At the HSE06-D3(BJ) on r2SCAN+rVV10 geometries level, HfSSe(Se-Hf-S)/HfS<sub>2</sub> in AbC AbC stacking, HfSSe on top and its atoms listed from the bottom (stacking sequence read from the bottom up, capital letters denote anions, lattice-matched by strain) (remark: not checked against measurements) shows an electrostatic potential jump from the vacuum below to the vacuum above of 9.4 mV.